First-principles data

According to PET-OMAD-S (machine-learned potential), Be3ZnSeTe3 (Pm) (-2% biaxial strain in the (100) plane) has an energy relative to the unstrained cell of 7.847 meV/atom and a mean in-plane stress, positive in tension of -2.886 GPa.
According to PET-MAD-S 1.6 (machine-learned potential), HgNi (Pm-3m) (biaxially strained by -2.25% in the (001) plane, cell otherwise fixed) has an energy relative to the unstrained cell of 13.75 meV/atom and a mean in-plane stress, positive in tension of -6.909 GPa.